Computed values

product complex of the gas-phase ligand exchange PtCl₂(CO)₂ + Al(N(CH₃)₂)3 → Pt(N(CH₃)₂)Cl(CO)₂ + Al(N(CH₃)₂)2Cl, total electron spin 0 by ωB97X-D3(BJ) -> distance between the Al and Cl atoms that become bonded in the reaction 2.15 angstrom, Mayer bond index of the Al-Cl bond that the reaction creates 1.05
product complex (PC) of the gas-phase ligand-exchange reaction WCl$_{6}$ + Al(N(CH$_{3}$)$_{2}$)3 ⟶ W(N(CH$_{3}$)$_{2}$)Cl$_{5}$ + Al(N(CH$_{3}$)$_{2}$)2Cl, singlet by ωB97X-D3(BJ) -> distance between the Al and Cl atoms that become bonded in the reaction 2.14 angstrom, Mayer bond index of the Al-Cl bond that the reaction creates 1.01